Calculated properties

| formula | case | theory | remark | initial-state Ga 1s binding-energy shift (relative to its element's mean in the defect-free film) [eV] | initial-state Ga 1s binding-energy shift (relative to the same atom without the defect) [eV] |
|---|---|---|---|---|---|
| amorphous 2:3:1 indium-gallium-zinc oxide | Ga atom (bonded to 5 O; 3.75 Å from the defect) at an O vacancy holding two H (charge 0; as two H on metals; the missing O was bonded to 1 In and 2 Ga; nearest metals Ga at 1.8 Å, In at 2.2 Å, Ga at 2.4 Å, Ga at 3.4 Å and Ga at 3.8 Å) | r²SCAN | not checked against measurements; a learned potential made the glass; with the core hole its sign may differ | -0.49 | -0.03 |
| amorphous Ga-Zn mixed oxide with a molar Ga-to-Zn ratio of 2:1 | Ga atom (bonded to 4 O; 3.87 Å from the defect) at an O vacancy holding two H (charge +2; as one H on metal and a hydroxyl; the missing O was bonded to 2 Ga and 1 Zn; nearest metals Ga at 1.8 Å, Ga at 1.9 Å, Zn at 3.2 Å, Ga at 3.4 Å and Ga at 3.5 Å) | r²SCAN | not checked against measurements; a learned potential made the glass; without the cell's charged background, about 0.2 eV higher per unit of positive charge; with the core hole its sign may differ | 0.34 | 0.14 |
| amorphous 1:4:1 indium-gallium-zinc oxide | Ga atom (bonded to 5 O; 2.89 Å from the defect) at an O vacancy holding one H (charge -1; as H on metal; the missing O was bonded to 2 Ga; nearest metals Ga at 1.9 Å, Ga at 2.3 Å, Zn at 2.6 Å, Ga at 2.9 Å and Zn at 3.0 Å) | r²SCAN | not checked against measurements; a learned potential made the glass; metals trap two of the electrons, and in HSE06 such forms are almost never as stable as charge +1; without the cell's charged background, about 0.2 eV higher per unit of positive charge; with the core hole its sign may differ | -0.25 | -0.28 |
| amorphous Ga-Zn mixed oxide with a molar Ga-to-Zn ratio of 5:1 | Ga atom (bonded to 5 O; 3.70 Å from the defect) at interstitial H (charge +1; as a hydroxyl; nearest metals Ga at 2.4 Å, Ga at 2.5 Å, Ga at 2.7 Å, Ga at 3.1 Å and Ga at 3.4 Å) | r²SCAN | not checked against measurements; a learned potential made the glass; includes a lasting rearrangement of the glass; without the cell's charged background, about 0.2 eV higher per unit of positive charge; with the core hole its sign may differ | 0.12 | 0.00 |
| amorphous In-Ga mixed oxide with a molar In-to-Ga ratio of 1:5 | Ga atom (with a share of the trapped electrons; neighbours O at 1.85, 1.89 and 1.91 Å; nearest metal Ga at 2.39 Å; 1.63 Å from the defect) at an O vacancy holding one H (charge -1; as H on metal; the missing O was bonded to 1 In and 2 Ga; nearest metals Ga at 1.4 Å, Ga at 1.6 Å, In at 2.4 Å, Ga at 2.9 Å and Ga at 3.4 Å) | r²SCAN | not checked against measurements; a learned potential made the glass; metals trap two of the electrons, and in HSE06 such forms are almost never as stable as charge +1; without the cell's charged background, about 0.2 eV higher per unit of positive charge; with the core hole its sign may differ | -0.23 | -0.12 |
| amorphous InGaZnO4 of low density (5.53 g/cm³) | Ga atom (bonded to 4 O; 3.88 Å from the defect) at an O vacancy holding two H (charge 0; as two H on metals; the missing O was bonded to 3 In and 1 Ga; nearest metals Ga at 1.9 Å, In at 2.3 Å, In at 2.4 Å, In at 2.8 Å and Zn at 3.3 Å) | r²SCAN | not checked against measurements; a learned potential made the glass; includes a lasting rearrangement of the glass; with the core hole its sign may differ | 0.16 | -0.14 |
| amorphous In-Ga mixed oxide with a molar In-to-Ga ratio of 1:2 | Ga atom (bonded to 4 O; 3.52 Å from the defect) at an O vacancy holding two H (charge 0; as two H on metals; the missing O was bonded to 2 In and 1 Ga; nearest metals Ga at 1.9 Å, Ga at 2.7 Å, In at 2.9 Å, Ga at 3.2 Å and In at 3.3 Å) | r²SCAN | not checked against measurements; a learned potential made the glass; with the core hole its sign may differ | 0.04 | -0.21 |